First-principles data

[r²SCAN] Rh7Co2 in P-31m, no. 162: volume per atom = 13.3 Å³ per atom
[r²SCAN] Hf2Zr3NbN6 in C2/m: bare Drude plasma energy = 5.96 eV, smallest principal Drude plasma energy ħω_p = 5.33 eV, lowest-energy plasmon = 3.50 eV, width of the transparent region above the plasmon frequency = 0.00 eV, negative of the ratio of the real to the imaginary part of the permittivity at 633 nm = 2.5, solar absorptance of an opaque sample = 19 %